Formula & Space group & Case & Method & Remark & Top optical phonon [cm-1] & measured \\
\hline
barium zinc oxide & Cmcm, orthorhombic & pressure: 8 GPa & PET-OMat-S (machine-learned potential) & without LO-TO splitting & 662 & - \\
Ga$_{4}$Al$_{3}$N$_{7}$ & R3m, rhombohedral & with the lattice vectors of Sc$_{4}$Al$_{3}$N$_{7}$ & PBEsol & without LO-TO splitting & 684 & - \\
YPdZn4 & R3m & - & MACE-MPA-0 (machine-learned potential) & without LO-TO splitting & 251 & - \\
Rb$_{2}$CdF$_{2}$Br$_{2}$ & I4/mmm, tetragonal & with the lattice vectors of Rb$_{2}$CdF$_{2}$Cl$_{2}$ & PBEsol & without LO-TO splitting & 311 & - \\
CsRbCd$_{2}$P$_{2}$ & P4mm, tetragonal & +0.8% (001) biaxial strain & PBEsol & without LO-TO splitting & 242 & - \\
CAl4Cl6O & R3m & - & r2SCAN+D3(BJ) & without LO-TO splitting & 2120 & - \\
γ-gallium monoselenide & - & +0.8% [11$\bar{2}$0] uniaxial strain & PET-MAD-S 1.6+D3(BJ) (machine-learned potential) & without LO-TO splitting & 303 & unstrained GaSe (γ, R3m): highest zone-centre phonon 307.4 cm⁻¹ (single crystal, 298 K, A1 mode, Raman scattering) \\
VRu2Zn & P4/mmm & at 4 GPa & PET-OMAD-S (machine-learned potential) & without LO-TO splitting & 288 & - \\